Simulation summary

optB88-vdW//r2SCAN+rVV10 run on amorphous Si₃N₄ with 4.3 NH₂ and 4.3 NH per 100 Å² of surface, reaction [C2H3O2]* + Hf(NEtMe)4 → NEtMe* + [C2H3O2]Hf(NEtMe)3 (Hf(NEtMe)4 = tetrakis(ethylmethylamido)hafnium) at a full inhibitor layer of acetic acid (bound by AcOH + NH2* → C2H3O2* + NH3; 4.3 per nm²), less one molecule per cell,, 1.16 nm² cell (remark: not checked against measurements; from a constrained structure, not a true saddle; its edge-sharing tetrahedra may be unusually reactive; one patch of a glass that a learned potential made; the slab has a lower form) finished: apparent activation energy relative to the separated reactants = 0.64 eV
ωB97M-V//r2SCAN+rVV10 run on methylated a-SiO₂ (SiOCH model) with 2.8 Si-CH₃ and 1.4 OH per nm², reaction [C5H9O2]* + Ru(EtCp)2 → EtCp* + [C5H9O2]Ru(EtCp) (Ru(EtCp)2 = bis(ethylcyclopentadienyl)ruthenium) at a full inhibitor layer of pivalic acid (bound by tBuCOOH + OH* → C5H9O2* + H2O; 0.7 per nm²), 1.45 nm² cell (remark: not checked against measurements; a higher saddle may lie on the way; from a constrained structure, not a true saddle; one patch of a glass that a learned potential made; the slab may have a lower form) finished: apparent activation energy relative to the separated reactants = 3.58 eV, activation energy from the adsorbed state = 4.43 eV
r2SCAN+rVV10 run on porous organosilica glass (SiCOH) with Me/Si = 2/3 (simulation cell: Si₂₇C₁₈O₄₅H₅₄), reaction Si-O + NH3 → Si-NH2 + H-O of one molecule with one Si-O bond, lowest found in a search over such bonds (remark: barely checked against measurements; the glass is a bond-switching model; probably about 0.2 eV too low, to judge by coupled cluster on molecules) finished: transition-state energy relative to the gas-phase molecule and pristine glass = 0.95 eV
ωB97M-V//r2SCAN+rVV10 run on hydroxylated (1̄11) surface of monoclinic HfO₂, bearing 2.3 terminal and 2.3 bridging OH groups per square nanometre, reaction O-H* + SiH3(NSi2H6) → O-SiH3* + disilazane (first ligand exchange), 1.31 nm² cell (remark: r2SCAN+rVV10 missed its lab check on barriers; other bonds change too) finished: TS energy vs. separated reactants = -0.54 eV, reverse reaction barrier relative to the adsorbed product state = 0.48 eV, overall reaction barrier, maximum energy rise from any state to a subsequent state, including product desorption = 0.48 eV
HSE06-D3(BJ)//r2SCAN+rVV10 run on a-Al₂O₃ (7.2 OH/nm²), reaction O-H* + MoO2Cl2 → O-MoO2Cl* + HCl at a full inhibitor layer of 1-octanethiol (bound by OctSH + OH* → C8H17S* + H2O; 4.5 per nm²), 1.11 nm² cell (remark: not checked against measurements; an unconfirmed saddle; one patch of a glass that a learned potential made; the slab has a lower form) finished: apparent activation energy relative to the separated reactants = 0.94 eV, activation energy from the adsorbed state = 1.40 eV
rev-vdW-DF2//r2SCAN+rVV10 run on clean ruthenium (0001) surface, reaction [C5H14NSi]* + Hf(OtBu)4 → OtBu* + [C5H14NSi]Hf(OtBu)3* (Hf(OtBu)4 = tetrakis(tert-butoxo)hafnium) at a full inhibitor layer of (dimethylamino)trimethylsilane (bound by SiMe3(NMe2) → SiC5H14N* + ½ H2; 1.9 per nm²), 1.57 nm² cell (remark: not checked against measurements; a structure isn't fully relaxed; from a constrained structure, not a true saddle) finished: apparent activation energy relative to the separated reactants = 2.36 eV, activation energy from the adsorbed state = 2.48 eV
r2SCAN+rVV10 run on bare W(110), reaction [S]* + AlCl3 → Cl* + [S]AlCl2* at a full inhibitor layer of butanethiol (bound by BuSH → C4H9* + S* + ½ H2; 2.7 per nm²), 1.48 nm² cell (remark: not checked against measurements; an unconfirmed saddle) finished: apparent activation energy relative to the separated reactants = -0.21 eV, activation energy from the adsorbed state = 1.64 eV
r2SCAN+rVV10 run on bare Cu(111), reaction Mo(cht)(CO)3 → Mo(cht)(CO)2* + CO* (Mo(cht)(CO)3 = tricarbonyl(cycloheptatriene)molybdenum), 0.88 nm² cell (remark: this method missed its lab check on barriers; a higher saddle may lie on the way) finished: apparent activation energy relative to the separated reactants = -1.12 eV
rev-vdW-DF2 on r2SCAN+rVV10 geometries run on SiOCN (amorphous, 11 at% H, model formula Si₄₀O₄₀N₁₈C₁₀H₁₄), reaction Si-C + H2 → Si-H + H-C of one molecule with one Si-C bond, at one 1.93 Å bond picked as typical, with the attacked Si bonded to 1 O, 1 N and 2 C, and the leaving C to 4 Si at angles of 102°, 107° and 113° to the bond (remark: barely checked against measurements; the glass is a bond-switching model; other bonds change too; probably about 0.2 eV too low, to judge by coupled cluster on molecules) finished: transition-state energy relative to the gas-phase molecule and pristine glass = 2.78 eV, E_act with respect to the molecule's most favorable state next to the bond = 1.02 eV
optB88-vdW//r2SCAN+rVV10 run on amorphous TiO2 with 4.1 OH per nm², reaction O-[C6H11]* + Hf(NMe2)4 → O-Hf(NMe2)3* + [C6H11]NMe2 (Hf(NMe2)4 = tetrakis(dimethylamido)hafnium) at a full inhibitor layer of 3-hexyne (bound by hexyne + H* → C6H11*; 2.7 per nm²), less one molecule per cell,, 1.46 nm² cell (remark: not checked against measurements; one patch of a glass that a learned potential made) finished: apparent activation energy relative to the separated reactants = -0.58 eV, activation energy from the adsorbed state = 0.55 eV, reaction energy before product desorption, relative to the separated reactants = -2.39 eV, reaction energy from the separated reactants to the separated products = -1.43 eV
rev-vdW-DF2 on r2SCAN+rVV10 geometries run on amorphous SiN:H network in which H makes up 20% of the atoms (Si₄₄N₆₂H₂₆ cell), reaction Si-H + H2S → Si-SH + H2 of one molecule with one Si-H bond, at one 1.48 Å bond picked as typical, with the attacked Si bonded to 2 H and 2 N, and the leaving H to 1 Si (remark: barely checked against measurements; the glass is a bond-switching model; other bonds change too; probably about 0.2 eV too low, to judge by coupled cluster on molecules) finished: transition-state energy relative to the gas-phase molecule and pristine glass = 1.96 eV